With r2SCAN + SOC, we obtain for valence-band holes in As4BeCdSn2 in I-4 (remark: The undoped crystal's own electrons and holes change the coefficient by 10 μV/K or more up to 10¹⁸ per cm³ at 600 K and up to 10¹⁹ at 900 K, and the second set's often at heavier doping and lower temperature too. Those values, of which some even have their sign reversed, hang on the gap, and on giving electrons and holes the same relaxation time. r2SCAN usually makes a gap too narrow. HSE06 gives these bands a gap of 0.77 eV) a Seebeck coefficient α for a doping density of 1e+18/cm³ at 600 K of 468 uV/K, a Seebeck coefficient α for a doping density of 1e+19/cm³ at 600 K of 341 uV/K, a Seebeck coefficient α for a doping density of 1e+20/cm³ at 600 K of 180 uV/K and a Seebeck coefficient α for a doping density of 1e+21/cm³ at 600 K of 77 uV/K. Calculations on negative charge carriers (e⁻) in HfMg2O4 in C2/m with r2SCAN + SOC yield a Seebeck coefficient α for a doping density of 1e+18/cm³ at 600 K of -518 uV/K, a Seebeck coefficient α for a doping density of 1e+19/cm³ at 600 K of -322 uV/K, a Seebeck coefficient α for a doping density of 1e+20/cm³ at 600 K of -145 uV/K and a Seebeck coefficient α for a doping density of 1e+21/cm³ at 600 K of -49 uV/K. With HSE06 + SOC, we obtain for negative charge carriers (e⁻) in Au2F6Pd in P-1 a Seebeck coefficient α for a doping density of 1e+18/cm³ at 600 K of -717 uV/K, a Seebeck coefficient α for a doping density of 1e+19/cm³ at 600 K of -518 uV/K, a Seebeck coefficient α for a doping density of 1e+20/cm³ at 600 K of -321 uV/K and a Seebeck coefficient α for a doping density of 1e+21/cm³ at 600 K of -135 uV/K. Calculations on negative charge carriers (e⁻) in Li4P2Sr in R-3m with r2SCAN + SOC yield a Seebeck coefficient α for a doping density of 1e+18/cm³ at 600 K of -617 uV/K, a Seebeck coefficient α for a doping density of 1e+19/cm³ at 600 K of -420 uV/K, a Seebeck coefficient α for a doping density of 1e+20/cm³ at 600 K of -229 uV/K and a Seebeck coefficient α for a doping density of 1e+21/cm³ at 600 K of -82 uV/K. With r2SCAN + SOC, we obtain for valence-band holes in Ag2GeMgO4 in I-4 (remark: The undoped crystal's own electrons and holes change the coefficient by 10 μV/K or more up to 10¹⁸ per cm³ at 600 K and up to 10²⁰ at 900 K, and the second set's often at heavier doping and lower temperature too. Those values, of which some even have their sign reversed, hang on the gap, and on giving electrons and holes the same relaxation time. r2SCAN usually makes a gap too narrow. HSE06 gives these bands a gap of 1.93 eV) a Seebeck coefficient α for a doping density of 1e+18/cm³ at 600 K of 631 uV/K, a Seebeck coefficient α for a doping density of 1e+19/cm³ at 600 K of 617 uV/K, a Seebeck coefficient α for a doping density of 1e+20/cm³ at 600 K of 421 uV/K and a Seebeck coefficient α for a doping density of 1e+21/cm³ at 600 K of 222 uV/K. Calculations on valence-band holes in Ag3S4Sb in Pmn21 with r2SCAN + SOC (remark: The undoped crystal's own electrons and holes change the coefficient by 10 μV/K or more up to 10¹⁸ per cm³ at 600 K and up to 10¹⁹ at 900 K, and the second set's often at heavier doping and lower temperature too. Those values, of which some even have their sign reversed, hang on the gap, and on giving electrons and holes the same relaxation time. r2SCAN usually makes a gap too narrow. HSE06 gives these bands a gap of 1.20 eV) yield a Seebeck coefficient α for a doping density of 1e+18/cm³ at 600 K of 408 uV/K, a Seebeck coefficient α for a doping density of 1e+19/cm³ at 600 K of 466 uV/K, a Seebeck coefficient α for a doping density of 1e+20/cm³ at 600 K of 284 uV/K and a Seebeck coefficient α for a doping density of 1e+21/cm³ at 600 K of 134 uV/K. Calculations on valence-band holes in Cu2HgS4Si in I-42m with r2SCAN + SOC (remark: The undoped crystal's own electrons and holes change the coefficient by 10 μV/K or more up to 10¹⁸ per cm³ at 600 K and up to 10¹⁹ at 900 K, and the second set's often at heavier doping and lower temperature too. Those values, of which some even have their sign reversed, hang on the gap, and on giving electrons and holes the same relaxation time. r2SCAN usually makes a gap too narrow. HSE06 gives these bands a gap of 1.56 eV) yield a Seebeck coefficient α for a doping density of 1e+18/cm³ at 600 K of 711 uV/K, a Seebeck coefficient α for a doping density of 1e+19/cm³ at 600 K of 559 uV/K, a Seebeck coefficient α for a doping density of 1e+20/cm³ at 600 K of 365 uV/K and a Seebeck coefficient α for a doping density of 1e+21/cm³ at 600 K of 186 uV/K. Calculations on valence-band holes in silver orthothioarsenite in R3c with r2SCAN + SOC yield a Seebeck coefficient α for a doping density of 1e+18/cm³ at 600 K of 518 uV/K, a Seebeck coefficient α for a doping density of 1e+19/cm³ at 600 K of 322 uV/K, a Seebeck coefficient α for a doping density of 1e+20/cm³ at 600 K of 143 uV/K and a Seebeck coefficient α for a doping density of 1e+21/cm³ at 600 K of 36 uV/K. Calculations on negative charge carriers (e⁻) in Cd4MgTe5 in R3m with HSE06 + SOC yield a Seebeck coefficient α for a doping density of 1e+18/cm³ at 600 K of -312 uV/K, a Seebeck coefficient α for a doping density of 1e+19/cm³ at 600 K of -138 uV/K and a Seebeck coefficient α for a doping density of 1e+20/cm³ at 600 K of -36 uV/K. With r2SCAN + SOC, we obtain for electrons in ZnWO4 in P21/c (remark: The undoped crystal's own electrons and holes change the coefficient by 10 μV/K or more up to 10¹⁸ per cm³ at 900 K, and the second set's often at heavier doping and lower temperature too. Those values hang on the gap, and on giving electrons and holes the same relaxation time. r2SCAN usually makes a gap too narrow. HSE06 gives these bands a gap of 2.03 eV) a Seebeck coefficient α for a doping density of 1e+18/cm³ at 600 K of -591 uV/K, a Seebeck coefficient α for a doping density of 1e+19/cm³ at 600 K of -394 uV/K, a Seebeck coefficient α for a doping density of 1e+20/cm³ at 600 K of -205 uV/K and a Seebeck coefficient α for a doping density of 1e+21/cm³ at 600 K of -49 uV/K. With HSE06 + SOC, we obtain for holes in MgZnS2 in P-4m2 a Seebeck coefficient α for a doping density of 1e+18/cm³ at 600 K of 730 uV/K, a Seebeck coefficient α for a doping density of 1e+19/cm³ at 600 K of 532 uV/K, a Seebeck coefficient α for a doping density of 1e+20/cm³ at 600 K of 336 uV/K and a Seebeck coefficient α for a doping density of 1e+21/cm³ at 600 K of 157 uV/K. Calculations on negative charge carriers (e⁻) in 3C-gallium monophosphide with r2SCAN + SOC yield a Seebeck coefficient α for a doping density of 1e+18/cm³ at 600 K of -624 uV/K, a Seebeck coefficient α for a doping density of 1e+19/cm³ at 600 K of -426 uV/K, a Seebeck coefficient α for a doping density of 1e+20/cm³ at 600 K of -237 uV/K and a Seebeck coefficient α for a doping density of 1e+21/cm³ at 600 K of -105 uV/K. Calculations on negative charge carriers (e⁻) in MgPS2Se in C2/m with HSE06 + SOC yield a Seebeck coefficient α for a doping density of 1e+18/cm³ at 600 K of -634 uV/K, a Seebeck coefficient α for a doping density of 1e+19/cm³ at 600 K of -436 uV/K, a Seebeck coefficient α for a doping density of 1e+20/cm³ at 600 K of -244 uV/K and a Seebeck coefficient α for a doping density of 1e+21/cm³ at 600 K of -89 uV/K. With r2SCAN + SOC, we obtain for valence-band holes in Cd2S3Zn in Imm2 a Seebeck coefficient α for a doping density of 1e+18/cm³ at 600 K of 680 uV/K, a Seebeck coefficient α for a doping density of 1e+19/cm³ at 600 K of 482 uV/K, a Seebeck coefficient α for a doping density of 1e+20/cm³ at 600 K of 292 uV/K and a Seebeck coefficient α for a doping density of 1e+21/cm³ at 600 K of 127 uV/K. With HSE06 + SOC, we obtain for electrons in YAB (YAl3(BO3)4) in R32 a Seebeck coefficient α for a doping density of 1e+18/cm³ at 600 K of -761 uV/K, a Seebeck coefficient α for a doping density of 1e+19/cm³ at 600 K of -562 uV/K, a Seebeck coefficient α for a doping density of 1e+20/cm³ at 600 K of -364 uV/K and a Seebeck coefficient α for a doping density of 1e+21/cm³ at 600 K of -164 uV/K. With HSE06 + SOC, we obtain for negative charge carriers (e⁻) in lakargiite (calcium zirconium trioxide) a Seebeck coefficient α for a doping density of 1e+18/cm³ at 600 K of -626 uV/K, a Seebeck coefficient α for a doping density of 1e+19/cm³ at 600 K of -430 uV/K, a Seebeck coefficient α for a doping density of 1e+20/cm³ at 600 K of -253 uV/K and a Seebeck coefficient α for a doping density of 1e+21/cm³ at 600 K of -137 uV/K.